rev-vdW-DF2 run on ZnS [P63/mmc] (remark: doubtful: it includes the strain energy of another functional's geometry) finished: energy relative to the P63mc (form 1) structure = 301.0 meV/atom